r2SCAN with semicore states predicts that an In atom (bonded to 6 O at 2.10 to 2.35 Å) in low-density a-InGaZnO4 model with ρ = 5.53 g·cm⁻³ (pristine, quenched model 1) (remark: such values missed their lab check, which had only other elements; a learned potential made the glass) has a quadrupole coupling C_Q of ¹¹⁵In of 257 MHz.